Within a dielectric-dependent hybrid + spin-orbit coupling, LaAl0.25Y0.75O3/La0.5Bi0.5InO3 on La0.5Bi0.5InO3(001) is found to have a valence band offset (LaAl$_{0.25}$Y$_{0.75}$O$_3$ relative to La$_{0.5}$Bi$_{0.5}$InO$_3$) of -0.609 eV, a theoretical E$_g$(LaAl$_{0.25}$Y$_{0.75}$O$_3$) of 6.605 eV and a theoretical E$_g$(La$_{0.5}$Bi$_{0.5}$InO$_3$) of 3.988 eV. Within HSE06 + spin-orbit coupling, Al0.4375Ga0.5625N/AlN on AlN(0001) (remark: this method failed a lab check: barrier for holes) is found to have a valence band offset (Al$_{0.4375}$Ga$_{0.5625}$N relative to AlN) of 0.476 eV.